Simulation summary

| Crystal | Space group | Theory | Result |
|---|---|---|---|
| Sr<sub>4</sub>HgCdPb<sub>2</sub> | R-3m, no. 166 | r²SCAN | magnetic moment 0.00 μB per atom |
| K<sub>2</sub>TaO<sub>3</sub>(OH) | Cm, no. 8 | r²SCAN | V/N 13.7 A^3/atom |
| LiAlC | F-43m, no. 216 | HSE06, on r2SCAN+rVV10's cells | strain-induced change in E<sub>g</sub> (HSE06, 1% in-plane tension) -94 meV |
| Li2Ni3CuGe2 | P-4m2 | r²SCAN | V/N 11.4 A^3/atom |
| LiCrSnO<sub>4</sub> | Imma, no. 74 | r2SCAN+U | magnetic moment 0.00 μB per atom |
| CeMgAg | P-62m | PBE | V/N 25.2 A^3/atom |
| Mn<sub>2</sub>Pd<sub>5</sub>Ge | P4/mmm, no. 123 | PBE | largest atom-resolved magnetic moment 4.13 Bohr magnetons; saturation magnetization 0.01 T; spin polarization ratio at the Fermi energy (absolute value) 16 %; lowest energy among non-FM spin configurations, referenced to FM -20 meV per magnetic atom |
| LiZnFeV2O8 | P1 | r2SCAN+U | E<sub>form</sub> -2.15 eV atom⁻¹ |